First-principles data

α-SnO (P4/nmm) | PBE+D3(BJ) | density of states within about 0.4 eV of the Fermi energy 0.041 states/eV per atom
Hf4Al2CN (P-3m1), neutral Al vacancy, 32-site supercell | GGA-PBE | density of states within about 0.4 eV of the Fermi energy 0.429 states/eV per atom
In3B2AlSb6 (P2), Ge substituting for Sb (next to 1 B), 1 in 12 | r²SCAN (remark: doubtful) | density of states within about 0.4 eV of the Fermi energy 0.161 states/eV per atom
La2Sn (P63/mmc) | GGA-PBEsol (remark: doubtful) | density of states within about 0.4 eV of the Fermi energy 1.378 states/eV per atom